Calculated properties

regular O atom near the a-Al₂O₃/a-InGaZnO₄ interface, 1.2 Å into the amorphous Al2O3 from interface 1, total charge +1, reaction: O-H → H on another O, sought towards the channel's middle by HSE06 + transition-state theory with a kT/h prefactor (remark: one path at one site in one model; not checked against measurements) => log10 of the ZPE-corrected forward rate constant in s⁻¹ at 125 °C 11.0, log10 of the ZPE-corrected forward rate constant in s⁻¹ at 400 °C 12.0
Ga dangling bond with two As and one O back-bond near the Al₂O₃/Ga-terminated GaAs(001) interface, 0.5 Å into the GaAs from interface 2, the lower cation-terminated (001) face of GaAs against Al2O3, total charge 0, reaction: Ga-H → bare Ga + H in a nearby bond by HSE06 + transition-state theory with a kT/h prefactor (remark: one path at one site in one model; not checked against measurements) => log10 of the ZPE-corrected forward rate constant in s⁻¹ at 125 °C -18.6, log10 of the ZPE-corrected forward rate constant in s⁻¹ at 400 °C -5.5, log10(k_rev/s⁻¹) with zero-point energy correction at 125 °C 10.6, log10(k_rev/s⁻¹) with zero-point energy correction at 400 °C 11.8
N-Ga3 dangling bond near the polar Al0.25Ga0.75N/SiO2 interfaces, 1.0 Å into the Al0.25Ga0.75N from interface 2, the N face, (000-1), of Al0.25Ga0.75N against SiO2, total charge 0, reaction: N• + H2 → N-H + H by RPBE + transition-state theory with a kT/h prefactor (remark: one path at one site in one model; not checked against measurements) => log10 of the ZPE-corrected forward rate constant in s⁻¹ at 125 °C 10.6, log10 of the ZPE-corrected forward rate constant in s⁻¹ at 400 °C 11.8, log10(k_rev/s⁻¹) with zero-point energy correction at 125 °C 5.0, log10(k_rev/s⁻¹) with zero-point energy correction at 400 °C 8.4
a Si dangling bond (backed by two Ge and one Si) near the interface of HfO2/SiO2 on Si0.75Ge0.25(001) strained to Si, 0.6 Å into the Si0.75Ge0.25 from interface 4, the lower (001) face of Si0.75Ge0.25 against SiO2, total charge 0, reaction: Si• + H2 → Si-H + H by r2SCAN+rVV10 + transition-state theory with a kT/h prefactor (remark: one path at one site in one model; the released atom ends up bonded, not free; an end point may not be fully relaxed; the same calculation in HSE06 missed its lab check) => log10 of the ZPE-corrected forward rate constant in s⁻¹ at 125 °C 2.5, log10 of the ZPE-corrected forward rate constant in s⁻¹ at 400 °C 7.0